rev-vdW-DF2 gives CoNiGeSi (P2_1) (-1% biaxial strain parallel to (001)) a mean density of states in a window of roughly ±0.2 eV centred on EF of 0.451 states/eV per atom.
optB88-vdW gives rock-salt niobium carbide a mean density of states in a window of roughly ±0.2 eV centred on EF of 0.382 states/eV per atom and an average vF of 7.838 10⁵ m/s.
WC gives Au3SbBi2 (P3m1) a mean density of states in a window of roughly ±0.2 eV centred on EF of 0.578 states/eV per atom.
r2SCAN+rVV10 predicts that PdCd3 (Pm-3m) has a mean density of states in a window of roughly ±0.2 eV centred on EF of 0.293 states/eV per atom and an average vF of 12.48 10⁵ m/s.
PBEsol gives a 2D sheet of Fe2PCl (uniaxial strain of -0.5% parallel to the shortest primitive vector) (remark: doubtful: the cells may differ in a second way, such as a distortion that only some of them made, so their differences needn't come from the stated change) a mean density of states in a window of roughly ±0.2 eV centred on EF of 0.753 states/eV per atom, a spin polarisation of the electronic states near the Fermi level of -8.41 %, a largest local spin magnetic moment μ_spin of 2.120 μ_B, a strain energy per atom of -1.140 meV per atom and a uniaxial stress as force per unit width (positive for tension) of 0.935 N/m.
LDA gives a 2D sheet of SnMoS4 a mean density of states in a window of roughly ±0.2 eV centred on EF of 0.397 states/eV per atom.
LDA predicts that Ti2AgCu (P4mm) (under +2.25% shear between [001] and [100]) has a mean density of states in a window of roughly ±0.2 eV centred on EF of 0.562 states/eV per atom, an average vF of 3.869 10⁵ m/s, a strain energy per atom of 2.292 meV per atom and a shear stress component of 2.189 GPa.
LAK gives PtNi3Si4 (Pm) (+0.5% biaxial strain parallel to (001)) a mean density of states in a window of roughly ±0.2 eV centred on EF of 0.245 states/eV per atom.
PW91 predicts that TaNbRu5Pt (Pmm2) has a mean density of states in a window of roughly ±0.2 eV centred on EF of 0.962 states/eV per atom.
SCAN gives HfTa2 (Fd-3m) a mean density of states in a window of roughly ±0.2 eV centred on EF of 2.101 states/eV per atom.
PBEsol predicts that Au2Ga (P6_3/mmc) has a mean density of states in a window of roughly ±0.2 eV centred on EF of 0.305 states/eV per atom.
WC predicts that TaNbMo2P4 (Pmm2) has a mean density of states in a window of roughly ±0.2 eV centred on EF of 0.374 states/eV per atom.
PBEsol predicts that MnCoPd3Ni3 (P-4m2) (+1% axial strain in the [001] direction) has a mean density of states in a window of roughly ±0.2 eV centred on EF of 1.088 states/eV per atom, a spin polarisation of the electronic states near the Fermi level of -68.47 %, a largest local spin magnetic moment μ_spin of 3.683 μ_B, a strain energy per atom of 0.619 meV per atom and a σ (uniaxial, tension positive) of 1.548 GPa.
r2SCAN+rVV10 predicts that D022 TiAl3 (I4/mmm) has a mean density of states in a window of roughly ±0.2 eV centred on EF of 0.406 states/eV per atom and an average vF of 4.987 10⁵ m/s.
PBE predicts that MnCoAlSn (F-43m) has a mean density of states in a window of roughly ±0.2 eV centred on EF of 0.626 states/eV per atom, an average vF of 2.874 10⁵ m/s, a spin polarisation of the electronic states near the Fermi level of -49.13 % and a largest local spin magnetic moment μ_spin of 3.134 μ_B.
r2SCAN gives La3Si2 (P4/mbm) (-0.8% biaxial strain parallel to (001)) a mean density of states in a window of roughly ±0.2 eV centred on EF of 1.001 states/eV per atom, a strain energy per atom of 1.547 meV per atom and an average in-plane stress (σxx + σyy)/2 (tensile > 0) of -1.060 GPa.